Calculated properties

Task: estimate the rev-vdW-DF2 result for AlH(CH3)2* on Al/Rh-terminated RhAl(110) with Rh* preadsorbed at 15.8 nm⁻² (slab area 1.01 × 10⁻¹⁴ cm² per cell) (remark: a bond is so stretched that an adsorbate may be little more than its pieces; a pose with a barely broken bond is lower; an adsorbed state may be short-lived; it may split as it lands).
Answer: nearest-neighbour Al_ads–Rh_surf distance 2.41 Å, nearest-neighbour C_ads–Rh_surf distance 2.11 Å, nearest-neighbour H_ads–Rh_surf distance 1.60 Å and maximum Al-C bond length within the adsorbate 2.45 Å